Calculated properties

Compound  Space group  System  Theory  Remark  Result
trigonal SnGe4C7  P3m1  -  PET-OMat-S (machine-learned potential)  without LO-TO splitting  highest zone-center phonon 1051 cm⁻¹
tetragonal TiRhCu2  I4/mmm  -  LDA  -  density of states within about 0.2 eV of the Fermi level 0.403 states/eV per atom; mean Fermi velocity 3.978 10⁵ m/s
SrAg2SiSe4  I-42m  on the lattice of BaAg2SiSe4  HSE06  -  computed band gap 1.13 eV
Y4Sn2N  I4/mmm  on the lattice of Y4Ge2N  HISS  -  density of states within about 0.2 eV of the Fermi level 0.616 states/eV per atom